At the GGA-PBEsol level, W substituting for Zr in ZrTiN2 (space group P3m1) (1 in 9) shows a substitution energy of 2.74 eV. At the GGA-PBE level, BiGa6PO14 (space group No. 160) shows a ρ of 5.484 g/cm3, a mean nearest-neighbour (NN) spacing of 1.829 Å, a unit-cell parameter a of 8.300 Å, a length of lattice vector c of 13.43 Å, an avg. distance from P to its 4 NNs of 1.558 Å and an avg. distance from Bi to its 4 NNs of 2.005 Å. At the GGA-PBEsol level, Rb2Sn2O3 (space group R-3m) shows a ΔH_f of -1.49 eV atom⁻¹. According to PET-OMAD-S+D3(BJ) (machine-learned potential), the (010) surface of Mg3ZnO4 (space group C2/m) (4.5 Å film) has a specific surface energy of 2.68 J/m². According to PBE+D3(BJ), Ga substituting for Ti in ZrTiS4 (space group P-3m1) (1 in 4) has a unit-cell parameter a of 3.534 Å, a length of lattice vector c of 11.09 Å, an average of the 6 shortest interatomic distances from the doping site of 2.470 Å and a relative change in mean atomic volume of 0.158 %. At the PET-MAD-S 1.6+D3(BJ) (machine-learned potential) level, Zn2Cd4Te3S3 (space group No. 5) shows a v_t (polycrystal) of 1.808 km s⁻¹ and a θ_D from elastic constants of 200.9 K. At the GGA-PBE level, a neutral Sb interstitial in InGa5As2Sb4 (space group P1) (24-atom cell, from the pure elements) (remark: doubtful) shows an E_f of 2.46 eV. According to LDA, TiSeTe (space group No. 160) has a density of electronic states g(E) within roughly 0.2 eV on either side of the Fermi level of 0.603 states/eV per atom and an average Fermi velocity of 1.912 10⁵ m/s.